## baddeleyite (zirconium dioxide), F-on-O substitution paired with a Ga-on-Zr substitution (F$_{\mathrm{O}}$–Ga$_{\mathrm{Zr}}$), charge -1, spin 1/2, on the O site with 3 Zr at a mean 2.09 Å, about C1 symmetry, nucleus: O with 3 Zr at 2.08 to 2.18 Å, 2.48 Å from the atom with the most spin
hybrid DFT (HSE06) results
remark: this charge is never the stable one
net p-electron spin within the atom's projector augmented-wave sphere: 0.013 electrons

## monoclinic hafnia in P2$_1$/c, Pd-on-Hf substitution (Pd$_{\mathrm{Hf}}$), charge +2, spin 1, about C1 symmetry, nucleus: O with 1 Pd at 2.10 Å and 3 Hf at 2.20 to 2.46 Å, 3.14 Å from the atom with the most spin
hybrid DFT (HSE06) results
net p-electron spin within the atom's projector augmented-wave sphere: 0.050 electrons

## GaN (gallium nitride), Be-on-Ga substitution (Be$_{\mathrm{Ga}}$), charge 0, spin 1/2, about C3v symmetry, nucleus: Be with 3 N at 1.71 Å, part of the defect, 2.65 Å from the atom with the most spin
hybrid DFT (HSE06) results
net p-electron spin within the atom's projector augmented-wave sphere: -0.002 electrons

## wurtzite ZnO in P63mc, Cu on Zn's site next to S on O's site, charge +1, spin 1, about Cs symmetry, nucleus: O with 1 Cu at 1.90 Å and 3 Zn at 2.02 to 2.03 Å, 1.9 Å from the atom with the most spin
hybrid DFT (HSE06) results
net p-electron spin within the atom's projector augmented-wave sphere: 0.212 electrons

## MgO in Fm-3m, Li on Mg's site next to Li on Mg's site, charge -1, spin 1/2, about C2v symmetry, nucleus: O with 4 Mg at 2.04 to 2.06 Å and 2 Li at 2.10 to 2.11 Å, 3.12 Å from the atom with the most spin
hybrid DFT (HSE06) results
remark: HSE06, which gave the structure, may spread the hole too far
net p-electron spin within the atom's projector augmented-wave sphere: 0.058 electrons

## alpha-Al2O3 in R-3c, Hf on Al's site next to a vacancy of O, charge 0, spin 1/2, about C1 symmetry, nucleus: O with 4 Al at 1.84 to 1.98 Å, 3.15 Å from the atom with the most spin
hybrid DFT (HSE06) results
net p-electron spin within the atom's projector augmented-wave sphere: 0.015 electrons

## β-gallium(III) oxide in C2/m, Zn-on-Ga substitution paired with a Zn-on-Ga substitution (Zn$_{\mathrm{Ga}}$–Zn$_{\mathrm{Ga}}$), charge -1, spin 1/2, on the Ga site with 4 O at a mean 1.84 Å and the Ga site with 4 O at a mean 1.84 Å, about Cs symmetry, nucleus: O with 1 Ga at 1.97 Å and 2 Zn at 1.99 Å, with the most spin
hybrid DFT (HSE06) results
net p-electron spin within the atom's projector augmented-wave sphere: 0.679 electrons

## beta-silicon nitride in P6$_3$/m, Hf-on-Si substitution paired with antisite Si on the N sublattice (Hf$_{\mathrm{Si}}$–Si$_{\mathrm{N}}$), charge 0, spin 1/2, on the N site with 3 Si at a mean 1.74 Å, about C1 symmetry, nucleus: N with 4 Si at 1.80 to 2.03 Å, 2.03 Å from the atom with the most spin
hybrid DFT (HSE06) results
net p-electron spin within the atom's projector augmented-wave sphere: 0.023 electrons